First-principles data

RPBE predicts that an Ir-on-Ti substitution in orthorhombic titanium disilicide [Fddd] (lattice parameters ordered a < b < c) (remark: not checked against measurements) has a ΔEf relative to the most stable Ir site (Ti-rich limit set by E_f = 0 for a native defect) of 0.62 eV, a ΔEf relative to the most stable Ir site (Si-rich limit set by E_f = 0 for a native defect) of 0.00 eV and a relative formation energy of Ir (most stable site = 0) at chemical potentials midway between the two limits of 0.00 eV.